DFT results

* YAg7Al5 (space group C2), neutral Ag-on-Al antisite (site 1 of 3), 26-atom cell, from the pure elements: DFT-HSE06 (remark: doubtful: it includes the strain energy of another functional's geometry) defect formation energy 0.01 eV
* Ti2Pt9Zn (space group P4/mmm), neutral Ti vacancy, 24-atom cell, from the pure elements: AM05 (remark: doubtful: it includes the strain energy of another functional's geometry) defect formation energy 4.92 eV
* Hg3SSeTe (space group Imm2), neutral Hg vacancy (next to 2 Se and 2 Te), 30-atom cell, from the pure elements: DFT-HSE06 (remark: doubtful: it includes the strain energy of another functional's geometry) defect formation energy 1.47 eV
* Sn₃S₂Se₄, neutral Sn-on-Se antisite defect (site 2 of 2) in a sheet, 27 atoms per supercell, pure elements as reference: LAK (remark: doubtful: it includes the strain energy of another functional's geometry) defect formation energy 1.52 eV
* tetragonal Ag₂Zn₅Al (space group I4/mmm), neutral vacancy on the Ag sublattice, 32 atoms per supercell, pure elements as reference: DFT-HSE06 (remark: doubtful: it includes the strain energy of another functional's geometry) defect formation energy 0.20 eV
* NaAgIn2Te4 (space group I-4), neutral Na-on-Ag antisite, 32-atom cell, from the pure elements: DFT-HSE06 (remark: doubtful: it includes the strain energy of another functional's geometry) defect formation energy -1.17 eV
* tetragonal Mn₂IrRhCo₂Al₂ (space group P4̄m2), neutral Co-on-Al antisite defect, 32 atoms per supercell, pure elements as reference: DFT-PBEsol defect formation energy 2.49 eV
* monoclinic TaW₃S₅Se₃ (space group Cm), neutral S-on-Se antisite defect (site 1 of 3), 24 atoms per supercell, pure elements as reference: MS-PBEl (remark: doubtful: it includes the strain energy of another functional's geometry) defect formation energy -0.35 eV